Simulation summary

| compound | method | Ti-F distance to the leaving ligand in the reactant [Å] | total Wiberg-Mayer bond order to the leaving ligand | relaxed force constant of the bond that breaks [N/m] | Bader charge on the leaving ligand in the reactant [e] | electronic dissociation energy to unrelaxed fragments [kJ/mol] |
|---|---|---|---|---|---|---|
| gas-phase reaction TiF(OMe)3 → Ti(OMe)3 + F | PBE0-D3(BJ) | 1.785 | 0.77 | 388 | -0.69 | 603 |